crystal, symmetry, system, method, remark, result
Cu1 V1 Zn2, #123, -, N12, not the ground state, magnetic moment 0.23 Bohr magnetons per atom
Ir5 W1, #38, -2.4% (100) biaxial strain, GGA-PBEsol, -, cell volume per atom 13.8 A^3/atom
La3 Lu1 O9 Y2, #156, -0.75% (10-10) biaxial strain, HSE, -, calculated minimum direct band gap 5.069 eV
ErLi2Au3, P4/mmm, -, HSEsol, not the ground state, calculated bandgap energy 0.00 eV